DFT results

At the r²SCAN level, a neutral tungsten monovacancy in D8m W5Si3 (Wyck. 4b, frac. coords. 0 0.5 0.25, W-rich environment) shows a formation energy of 0.39 eV.
According to r²SCAN+U, a neutral oxygen monovacancy in CaMn7O12 [Im-3] (in the oxygen-rich limit) has a formation energy of 3.24 eV.